Q: What does LAK on r2SCAN geometries give for a Zn atom (bonded to 4 O; 3.51 Å from the defect) at an O vacancy holding one H (charge -1; as H on metal; the missing O was bonded to 1 Ga and 3 Zn; nearest metals Zn at 2.0 Å, Ga at 2.0 Å, In at 2.1 Å, Zn at 2.8 Å and Ga at 2.9 Å) in a-InGaZnO4 cooled at a rate of 3 × 10¹² K/s (remark: such values missed their lab check; a learned potential made the glass; metals trap two of the electrons, and in HSE06 such forms are almost never as stable as charge +1; the sign means little, as η is near 1)?
A: The QCC C_Q for Zn-67 is 15.5 MHz.